{"formula": "monoclinic C₆O₃N₆", "sg": "P2₁", "case": "(112̄) surface", "xc": "r2SCAN+D4", "surface energy σ [J/m²]": 0.14}
{"formula": "tetragonal Cu₃Be", "sg": "P4/mmm", "case": "(103) surface", "xc": "r2SCAN", "surface energy σ [J/m²]": 1.88}
{"formula": "trigonal SnBi₄Po₇", "sg": "P3̄m1", "case": "(101̄2) surface", "xc": "r2SCAN+rVV10", "surface energy σ [J/m²]": 0.45}
{"formula": "wadsleyite-type Co₂SiO₄", "case": "(010) surface", "xc": "r2SCAN", "surface energy σ [J/m²]": 1.29}
{"formula": "tetragonal TaAs", "sg": "I4₁md", "case": "(107) surface", "xc": "r2SCAN", "surface energy σ [J/m²]": 2.15}
{"formula": "V₂CP MAX phase", "sg": "P6₃/mmc", "case": "(202̄1) surface", "xc": "r2SCAN", "surface energy σ [J/m²]": 2.02}
{"formula": "CrAl3", "sg": "I4/mmm", "case": "(111) surface", "xc": "r2SCAN", "surface energy σ [J/m²]": 1.52}
{"formula": "tetragonal BaSrCu₂O₄", "sg": "P4/mmm", "case": "(201) surface", "xc": "r2SCAN", "surface energy σ [J/m²]": 0.95}
{"formula": "orthorhombic SrAg₂GeS₄", "sg": "Ama2", "case": "(100) surface", "xc": "r2SCAN", "surface energy σ [J/m²]": 0.51}
{"formula": "RbNaZn3O4", "sg": "Cm", "case": "(010) surface", "xc": "r2SCAN", "surface energy σ [J/m²]": 0.78}
{"formula": "Ba2ScSbO6", "sg": "Fm-3m", "case": "(311) surface", "xc": "r2SCAN", "surface energy σ [J/m²]": 1.40}
{"formula": "orthorhombic MnFe₄", "sg": "Fmmm", "case": "(117) surface", "xc": "r2SCAN", "surface energy σ [J/m²]": 2.32}
{"formula": "monoclinic ordered Hg₀.₅Cd₀.₅O", "sg": "C2/m", "case": "(010) surface", "xc": "r2SCAN+rVV10", "surface energy σ [J/m²]": 0.97}
{"formula": "cubic Zr₃SnO₈", "sg": "P4̄3m", "case": "(111) surface", "xc": "r2SCAN", "surface energy σ [J/m²]": 1.29}
{"formula": "tetragonal ScIr₂B₂", "sg": "I4/mmm", "case": "(114) surface", "xc": "r2SCAN", "surface energy σ [J/m²]": 2.08}
{"formula": "proustite (Ag₃AsS₃)", "case": "(101̄1) surface", "xc": "r2SCAN", "surface energy σ [J/m²]": 0.34}
{"formula": "chalcopyrite ZnGeSb₂", "case": "(110) surface", "xc": "r2SCAN", "surface energy σ [J/m²]": 0.58}
{"formula": "cubic MnFe₇", "sg": "Im3̄m", "case": "(310) surface", "xc": "r2SCAN", "surface energy σ [J/m²]": 2.26}
{"formula": "orthorhombic SrReO₄", "sg": "Pbcn", "case": "(010) surface", "xc": "r2SCAN", "surface energy σ [J/m²]": 0.53}
{"formula": "cubic MgRhSb", "sg": "F4̄3m", "case": "(111) surface", "xc": "PBEsol", "surface energy σ [J/m²]": 0.99}
{"formula": "cubic NaSbF₆", "sg": "Fm3̄m", "case": "(110) surface", "xc": "r2SCAN", "surface energy σ [J/m²]": 0.21}
{"formula": "tetragonal WSi", "sg": "P4/nmm", "case": "(110) surface", "xc": "r2SCAN", "surface energy σ [J/m²]": 2.47}
{"formula": "CuHgTe2", "sg": "I-42d", "case": "(101) surface", "xc": "r2SCAN", "surface energy σ [J/m²]": 0.31}
{"formula": "rhombohedral Ca₂Au₁₇", "sg": "R3̄m", "case": "(112̄0) surface", "xc": "r2SCAN", "surface energy σ [J/m²]": 0.85}
{"formula": "NiAs-type TiAs", "case": "(101̄0) surface", "xc": "r2SCAN+rVV10", "surface energy σ [J/m²]": 1.51}
{"formula": "tetragonal MnZnGe", "sg": "P4/nmm", "case": "(001) surface", "xc": "r2SCAN", "surface energy σ [J/m²]": 0.96}
{"formula": "cubic Na₃PSe₄", "case": "(110) surface", "xc": "r2SCAN+rVV10", "surface energy σ [J/m²]": 0.37}
{"formula": "Ti6CN", "sg": "P-31c", "case": "(2-1-12) surface", "xc": "r2SCAN", "surface energy σ [J/m²]": 2.21}
{"formula": "chalcopyrite ZnSnAs₂", "case": "(101) surface", "xc": "r2SCAN+rVV10", "remark": "may be polar", "surface energy σ [J/m²]": 0.93}
{"formula": "orthorhombic BiCu₃S₄", "sg": "Pmn2₁", "case": "(210) surface", "xc": "r2SCAN", "surface energy σ [J/m²]": 0.27}
{"formula": "monoclinic Pb₈Ti₈O₂₃", "sg": "Pm", "case": "(001) surface", "xc": "r2SCAN+U", "remark": "may be polar", "surface energy σ [J/m²]": 0.90}
{"formula": "cubic CaSnF₆", "sg": "Fm3̄m", "case": "(100) surface", "xc": "r2SCAN", "surface energy σ [J/m²]": 0.36}